DFT results

## bare Si(100), with buckled dimers (p(2×2)), reaction ZrCl4 → ZrCl3* + Cl* (dissociative adsorption), computational cell spanning 1.18 nm^2
HSE06-D3(BJ)//r2SCAN+rVV10 results
remark: not checked against measurements
ΔE_ads of the pre-reaction complex (negative when bound): -1.90 eV
ΔE from reactants at infinite separation to product: -1.98 eV
reaction energy (from the separated reactants to the product, at the best site found): -2.56 eV

## α-cristobalite SiO2(101) with 4.9 single silanols per nm², reaction O-Hf(C5H5)(NMe2)2* + H → O-Hf(C5H5)(NMe2)* + HNMe2 (ligand's removal by a hydrogen atom; following O-H* + HfCp(NMe2)3 → O-Hf(C5H5)(NMe2)2* + HNMe2; the grafted Hf is bonded to one O of the surface), 1.63 nm² cell
r2SCAN+rVV10 results
remark: not checked against measurements; the surface has already gained unpaired spins
adsorption energy of the reactant before it reacts (negative values mean binding): -0.60 eV